Computed values

crystal, symmetry, system, theory, remark, result
CuZnF₅, "C2/c, #15", -, LDA, not the ground state, largest spin moment on one atom 0.000 μB
SrMg₉Ag₂, "P6/mmm, #191", "Cu at the Ag position (CuAg), 1 out of 12", PBEsol, -, substitution energy 0.41 eV
BaTiNiAs₂, "I-4m2, #119", "neutral missing As atom (VAs), relative to the pure elements, supercell of 25 atoms", HSE06, doubtful: it includes the strain energy of another functional's geometry, defect formation energy 4.09 eV
alpha-GeTe, -, "Nb at the Ge position (NbGe), 1 out of 27", r²SCAN, -, substitution energy 0.34 eV
Sc₃MoN₄, "P2/c, #13", "neutral missing Mo atom (VMo), periodic cell with 32 atoms", r²SCAN, -, density of states within about 0.4 eV of the Fermi level 0.186 states/eV per atom
Sc₂InN₃, "P4/nmm, #129", "(100) face, thickness t = 4.8 Å", r²SCAN, doubtful, work function 3.89 eV
Cu2HgSiS4, I-42m, -, PBEsol, -, mean electron mass 0.13 m_e
BaZrIr, "P4/nmm, #129", "(100) face, thickness t = 9.3 Å", vdW-DF3-opt1, -, work function 2.88 eV
L12 AuCu3, Pm-3m, "Nb substituting for Cu, 1 in 24", r²SCAN, -, density of states within about 0.4 eV of the Fermi level 0.385 states/eV per atom
V₂Ir₃Zn, "P4/mmm, #123", "(101) face, thickness t = 10.7 Å", HSE06, -, density of states within about 0.2 eV of the Fermi level 0.453 states/eV per atom
BaCuZn₂, "R-3m, #166", "neutral interstitial C (Cᵢ), periodic cell with 32 atoms", PBEsol, -, density of states within about 0.4 eV of the Fermi level 0.567 states/eV per atom
CaY₂ZrAs₄, "P2/m, #10", "neutral Ca-on-Zr antisite (CaZr), periodic cell with 32 atoms", r²SCAN, -, density of states within about 0.4 eV of the Fermi level 0.254 states/eV per atom